Simulation summary

We ran r2SCAN+rVV10 on lanthanum–cerium co-doped tetragonal HfO2 (P42/nmc), on 12.5% and 6.25% of cation sites respectively, with 3.12% of O sites vacant as compensation (fully relaxed, single Hf26La4Ce2O62 SQS) (remark: the tetragonal cell is distorted, and is tetragonal only on average) and found that its volume per cation site is 34.79 Å³. We ran r2SCAN on an O vacancy (charge +1; the missing O was bonded to 1 Ga and 3 Zn; nearest metals Zn at 1.6 Å, Zn at 1.9 Å, Zn at 2.2 Å, Ga at 3.2 Å and Zn at 3.2 Å) in amorphous Ga-Zn mixed oxide with a molar Ga-to-Zn ratio of 1:2 (remark: not checked against measurements; a learned potential made the glass; this form is never the stable one in HSE06) and found that its standard deviation of the whole ESR pattern from In, Ga and H hyperfine splittings is 3.2 mT, its standard deviation of the whole ESR pattern from In, Ga and H hyperfine splittings (without the nucleus that adds most) is 1.4 mT and its participation ratio of the spin (as a share of a cell of about 160 atoms) is 0.064.